Simulation summary

Calculations on NiSi (Pmmn) (uniaxial [010] strain of +2.4%, laterally clamped) with DFT (LDA) yield a density of states within about 0.2 eV of the Fermi level of 0.280 states/eV per atom and a mean Fermi velocity of 5.705 10⁵ m/s.